Formula  Space group  Method  Voigt–Reuss–Hill shear modulus [GPa]  Hill Young's modulus EH [GPa]  Highest Gamma-point phonon wavenumber of the calculated cell [cm⁻¹]  ΔH_mix relative to ZnHgTe2 (Cm) and CdHgTe2 (Cm) [meV/atom]  ν_VRH  Polycrystalline longitudinal sound velocity [km/s]
zinc cadmium mercury telluride (ZnCd2Hg3Te6)  P1, triclinic  Stillinger-Weber (force field)  17.16  45.58  250.6  1.618  0.328  3.097